Simulation summary

## β-tin Si(001) slab (I4_1/amd), 4.0 Å film
GGA-PBEsol results
remark: doubtful: it includes the strain energy of another functional's geometry
surface energy: 1.1 J/m2
experiment: Si (Fd-3m): surface energy = 1.23 J/m² ({111} implied)

## HfZrTiN3 (C2)
r²SCAN results
density of states within about 0.4 eV of the Fermi level: 0.392 states/eV per atom

## wurtzite SiGe (P63mc), (11-20) surface, 11.9 Å film, hydrogen-capped
GGA-PBEsol results
remark: doubtful: it includes the strain energy of another functional's geometry
surface energy relative to the bulk and H2 molecules: 0.267 J/m²

## InGaP2(11-20) slab (R-3m), 5.6 Å film
SevenNet-0 (machine-learned potential) results
surface energy: 0.7 J/m2

## Mo2AsP (Pmn2_1)
GGA-PBEsol results
lattice constant a: 3.262 Å
lattice constant b: 5.829 Å
lattice constant c: 6.324 Å
density: 8.224 g/cm³
mean distance to the nearest neighbour: 2.469 Å
shortest distance between two atoms: 2.434 Å

## InGaAl2Sb4 (P222), Ti incorporated on the Al sublattice (Ti(Al)) (6-fold site), 1 in 8
GGA-PBEsol results
substitution energy: 0.1 eV

## RhCo (P-6m2)
GGA-PBEsol results
lattice constant a: 2.618 Å
lattice constant c: 4.135 Å
density: 10.95 g/cm³
mean distance to the nearest neighbour: 2.561 Å
shortest distance between two atoms: 2.561 Å

## TiZrO4 (P2_1)
DFT-LDA results
remark: doubtful
mean electron mass: 1.78 m_e